{"compound": "La4CuIn3", "space_group": "P4/mmm", "method": "PBEsol", "formation energy per atom [eV/atom]": -0.4}
{"compound": "PtNiNb6", "space_group": "Pm-3, cubic", "method": "r2SCAN+rVV10", "density of states within about 0.2 eV of the Fermi energy [states/eV per atom]": 1.090}
{"compound": "HfTi2S6", "space_group": "C2/m", "method": "HSE06", "calculated direct band gap [eV]": 1.159}
{"compound": "Ru5NiAl6", "space_group": "Cmmm", "method": "PET-OMat-S (machine-learned potential)", "lowest q = 0 optical phonon frequency ν_opt (minus sign if imaginary) [cm⁻¹]": 110.4}
{"compound": "Zr3PbSrO8", "space_group": "Cm, monoclinic", "method": "r²SCAN", "formation energy per atom [eV/atom]": -3.2}
{"compound": "Pb3SiSe", "space_group": "Imma", "method": "HSE06", "calculated VBM–CBM gap [eV]": 0.0}
{"compound": "PbNiK2O4", "space_group": "P2/m, monoclinic", "method": "CHGNet 0.3.0 (machine-learned potential)", "remark": "without LO-TO splitting", "highest optical phonon frequency at Γ [cm⁻¹]": 466}
{"compound": "SnAu2Sb2", "space_group": "R-3m, rhombohedral", "system": "-1.5% biaxial strain parallel to (0001)", "method": "LDA", "remark": "doubtful", "strain energy [meV per atom]": 1.408}
{"compound": "bcc Fe", "space_group": "Im-3m", "method": "PBEsol+SOC", "density of states within about 0.2 eV of the Fermi energy [states/eV per atom]": 0.949, "maximum local spin moment [μB]": 2.071, "highest atom-resolved orbital moment mL in absolute value [μB]": 0.044, "measured": "ordered moment = 2.2 μB (for Fe, polarized neutron diffraction)"}
{"compound": "Co2TiZr", "space_group": "Fm-3m, cubic", "system": "-0.8% biaxial strain parallel to (111)", "method": "PET-OMat-S (machine-learned potential)", "atomic volume [A^3/atom]": 15}
{"compound": "AlSBr", "space_group": "P3m1, trigonal", "method": "evGW0@PBEsol", "calculated VBM–CBM gap [eV]": 4.7}
{"compound": "LiBSe2", "space_group": "I-42d", "system": "-1.5% uniaxial strain along [001]", "method": "r²SCAN", "calculated VBM–CBM gap [eV]": 2.3}